Computed values

crystal & functional & interface energy [J/m²] \\
\hline
film of Pt$_{3}$Pb on InAlAs$_{2}$(001) & r2SCAN & -0.26 \\
film of Zr$_{2}$Si on 6H-SiC(000$\bar{1}$) & r2SCAN & 1.47 \\
Gd3Si5 on Si(111), with segregated Bi & r2SCAN & 0.71 \\
film of RhGe on Cd$_{2}$SeTe(001) & r2SCAN & 1.06 \\
film of MoSi$_{2}$ on Si(100), with Sr segregated at the interface & r2SCAN & 1.53 \\
film of AuZn on 6H-SiC(000$\bar{1}$) & r2SCAN & 1.62 \\
film of RhGa on O-terminated diamond(111) & r2SCAN & -3.08 \\
film of Zr$_{5}$Si$_{3}$ on Si(110), with Pd segregated at the interface & r2SCAN & 0.36 \\
film of ZrGa$_{2}$ on AlGaN$_{2}$(000$\bar{1}$) & r2SCAN & 1.07 \\
Au on AlAs(110) & r2SCAN & 0.57 \\
V3Pt on Ge(001) & r2SCAN & 1.05 \\
film of Pt$_{3}$Ga on 6H-SiC(0001) & r2SCAN & 0.35 \\
film of TaGe$_{2}$ on GaN(000$\bar{1}$) & r2SCAN & 1.89 \\
film of Ta$_{3}$Sn on diamond(100) & r2SCAN & 3.59 \\
ReSi on Si(001), with segregated Al & r2SCAN & 1.35 \\
film of Sb on β-Ga$_{2}$O$_{3}$(100) & r2SCAN & 0.74 \\
film of Pd$_{5}$In$_{3}$ on Si(100) & r2SCAN & 0.48 \\
ScPt on β-Ga2O3(001) & r2SCAN & -2.57 \\
film of MgY on Si(100) & r2SCAN & -0.62 \\
film of AuGa on Ga$_{2}$AsP(110) & r2SCAN & 0.80 \\
film of Zn on BP(110) & r2SCAN & 1.38 \\
film of MgY on SiGe(100) & r2SCAN & -1.14 \\
film of Ru on GaSb(100) & r2SCAN & 1.21 \\
film of NiSi on Si(111), with As segregated at the interface & r2SCAN & 1.10 \\